First-principles data

Crystal & Case & Theory & Remark & Result \\
\hline
Al_6 on the α-cristobalite SiO2(101) surface, surface F concentration 4.9 nm⁻² & lowest-energy structure lying parallel to the surface & r2SCAN+rVV10 & the flat form isn't level & closest Al···Al contact within the cluster 2.48 Å; nearest-neighbour distance to surface F 3.02 Å; sum of the Hirshfeld spin moments of the cluster atoms 0.1 μ_B; E_adh (vs. isolated cluster at its as-adsorbed geometry, positive if bound) 0.47 eV \\
Al_5 on TiN(111) whose next N layer is fully replaced by O & energetically preferred 3D or upright adsorption geometry & r2SCAN+rVV10 & an idealized termination & closest Al···Al contact within the cluster 2.58 Å; nearest-neighbour distance to surface O 1.85 Å; net Bader charge of the cluster 5.64 e; sum of the Hirshfeld spin moments of the cluster atoms 0.8 μ_B; E_adh (vs. isolated cluster at its as-adsorbed geometry, positive if bound) 9.89 eV \\
Al_2 cluster on H-terminated 4H-SiC(0001) (one H per top-layer Si atom) & lowest-energy structure lying parallel to the surface & r2SCAN+rVV10 & - & closest Al···Al contact within the cluster 2.67 Å; nearest-neighbour distance to surface H 2.10 Å; net Bader charge of the cluster 0.20 e; sum of the Hirshfeld spin moments of the cluster atoms 1.6 μ_B; E_adh (vs. isolated cluster at its as-adsorbed geometry, positive if bound) 0.56 eV \\
Al_3 cluster on hydroxylated α-Al2O3(0001) with 15.3 bridging OH groups per nm² & energetically preferred 3D or upright adsorption geometry & r2SCAN+rVV10 & may include a change of the surface itself & closest Al···Al contact within the cluster 2.46 Å; nearest-neighbour distance to surface O 1.96 Å; sum of the Hirshfeld spin moments of the cluster atoms 0.8 μ_B; E_adh (vs. isolated cluster at its as-adsorbed geometry, positive if bound) 2.40 eV \\
aluminum cluster containing 4 atoms, supported on molybdenum(110) & lowest-energy structure lying parallel to the surface & r2SCAN+rVV10 & - & closest Al···Al contact within the cluster 2.70 Å; nearest-neighbour distance to surface Mo 2.61 Å; net Bader charge of the cluster 1.68 e; sum of the Hirshfeld spin moments of the cluster atoms 0.0 μ_B; E_adh (vs. isolated cluster at its as-adsorbed geometry, positive if bound) 11.81 eV \\
Al_2/β-Si3N4(0001) (bare surface) & lowest-energy structure lying parallel to the surface & r2SCAN+rVV10 & the surface is metastable, as it has a lower form & closest Al···Al contact within the cluster 2.59 Å; nearest-neighbour distance to surface N 1.86 Å; net Bader charge of the cluster 2.69 e; sum of the Hirshfeld spin moments of the cluster atoms 0.0 μ_B; E_adh (vs. isolated cluster at its as-adsorbed geometry, positive if bound) 7.14 eV \\
aluminum cluster containing 5 atoms, supported on titanium(0001) & energetically preferred 3D or upright adsorption geometry & DFT (PBEsol) & the program warned about an electronic state; the slab's magnetism may be an artefact & closest Al···Al contact within the cluster 2.57 Å; nearest-neighbour distance to surface Ti 2.51 Å; sum of the Hirshfeld spin moments of the cluster atoms 0.0 μ_B; E_adh (vs. isolated cluster at its as-adsorbed geometry, positive if bound) 10.65 eV \\
cluster of 3 Al atoms on the bare NiAl(110) surface & lowest-energy structure lying parallel to the surface & r2SCAN+rVV10 & - & closest Al···Al contact within the cluster 2.66 Å; nearest-neighbour distance to surface Ni 2.38 Å; net Bader charge of the cluster 2.18 e; sum of the Hirshfeld spin moments of the cluster atoms 0.0 μ_B; E_adh (vs. isolated cluster at its as-adsorbed geometry, positive if bound) 7.71 eV \\
5-atom Al cluster on the clean buckled-dimer Si(100)-p(2×2) surface & lowest-energy structure lying parallel to the surface & r2SCAN+rVV10 & the flat form isn't level & closest Al···Al contact within the cluster 2.73 Å; nearest-neighbour distance to surface Si 2.48 Å; sum of the Hirshfeld spin moments of the cluster atoms 0.7 μ_B; E_adh (vs. isolated cluster at its as-adsorbed geometry, positive if bound) 13.10 eV \\
Al_3 cluster on a 1T-PtSe2 monolayer & lowest-energy structure lying parallel to the surface & r2SCAN+rVV10 & the flat form isn't level & closest Al···Al contact within the cluster 2.69 Å; nearest-neighbour distance to surface Se 2.53 Å; net Bader charge of the cluster 2.65 e; sum of the Hirshfeld spin moments of the cluster atoms 0.0 μ_B; E_adh (vs. isolated cluster at its as-adsorbed geometry, positive if bound) 3.26 eV \\
Al_5/h-BN monolayer & energetically preferred 3D or upright adsorption geometry & r2SCAN+rVV10 & - & closest Al···Al contact within the cluster 2.47 Å; nearest-neighbour distance to surface N 3.41 Å; sum of the Hirshfeld spin moments of the cluster atoms 0.9 μ_B; E_adh (vs. isolated cluster at its as-adsorbed geometry, positive if bound) 0.64 eV \\
aluminum cluster (n = 3) on a monolayer WSe2 support & lowest-energy structure lying parallel to the surface & r2SCAN+rVV10 & - & closest Al···Al contact within the cluster 2.63 Å; nearest-neighbour distance to surface Se 2.61 Å; net Bader charge of the cluster 0.83 e; sum of the Hirshfeld spin moments of the cluster atoms 0.7 μ_B; E_adh (vs. isolated cluster at its as-adsorbed geometry, positive if bound) 1.10 eV \\
aluminum cluster containing 6 atoms, supported on rhodium(111) & energetically preferred 3D or upright adsorption geometry & DFT (PBEsol) & - & closest Al···Al contact within the cluster 2.59 Å; nearest-neighbour distance to surface Rh 2.36 Å; net Bader charge of the cluster 5.45 e; sum of the Hirshfeld spin moments of the cluster atoms 0.0 μ_B; E_adh (vs. isolated cluster at its as-adsorbed geometry, positive if bound) 16.76 eV \\
a 4-atom Al cluster on monolayer WS2 & lowest flat-lying form & r2SCAN+rVV10 & - & closest Al···Al contact within the cluster 2.61 Å; nearest-neighbour distance to surface S 2.48 Å; net Bader charge of the cluster 1.24 e; sum of the Hirshfeld spin moments of the cluster atoms 0.0 μ_B; E_adh (vs. isolated cluster at its as-adsorbed geometry, positive if bound) 1.89 eV \\
cluster of 2 Al atoms on the bare InP(110) surface & lowest-energy structure lying parallel to the surface & r2SCAN+rVV10 & the flat form isn't level & closest Al···Al contact within the cluster 2.66 Å; nearest-neighbour distance to surface P 2.44 Å; net Bader charge of the cluster 1.26 e; sum of the Hirshfeld spin moments of the cluster atoms 0.0 μ_B; E_adh (vs. isolated cluster at its as-adsorbed geometry, positive if bound) 3.77 eV \\
aluminum cluster (n = 4) on a bare monoclinic-phase HfO2(-111) substrate & energetically preferred 3D or upright adsorption geometry & r2SCAN+rVV10 & - & closest Al···Al contact within the cluster 2.49 Å; nearest-neighbour distance to surface O 1.81 Å; sum of the Hirshfeld spin moments of the cluster atoms 0.1 μ_B; E_adh (vs. isolated cluster at its as-adsorbed geometry, positive if bound) 4.92 eV \\
6-atom Al cluster on Ru(0001), with a full layer of H in fcc hollows & lowest-energy structure lying parallel to the surface & r2SCAN+rVV10 & - & closest Al···Al contact within the cluster 2.63 Å; nearest-neighbour distance to surface H 2.00 Å; sum of the Hirshfeld spin moments of the cluster atoms 0.0 μ_B; E_adh (vs. isolated cluster at its as-adsorbed geometry, positive if bound) 10.27 eV \\
a 5-atom Al cluster on bare cubic TaN(100), distorted & lowest flat-lying form & DFT (PBEsol) & a soft, vacancy-free slab, unlike the real crystal & closest Al···Al contact within the cluster 2.88 Å; nearest-neighbour distance to surface N 1.97 Å; net Bader charge of the cluster 2.45 e; sum of the Hirshfeld spin moments of the cluster atoms 0.0 μ_B; E_adh (vs. isolated cluster at its as-adsorbed geometry, positive if bound) 11.34 eV \\
adsorbed Al cluster of size n = 5 on Al(111) & lowest-energy structure lying parallel to the surface & r2SCAN+rVV10 & - & closest Al···Al contact within the cluster 2.67 Å; nearest-neighbour distance to surface Al 2.70 Å; sum of the Hirshfeld spin moments of the cluster atoms 0.0 μ_B; E_adh (vs. isolated cluster at its as-adsorbed geometry, positive if bound) 7.77 eV \\
2-atom Al cluster on a free-standing MoS2 monolayer with 1/16 of the top-layer S atoms removed & lowest-energy structure lying parallel to the surface & r2SCAN+rVV10 & the flat form isn't level & closest Al···Al contact within the cluster 2.51 Å; nearest-neighbour distance to surface S 2.34 Å; net Bader charge of the cluster 2.21 e; sum of the Hirshfeld spin moments of the cluster atoms 0.0 μ_B; E_adh (vs. isolated cluster at its as-adsorbed geometry, positive if bound) 4.54 eV \\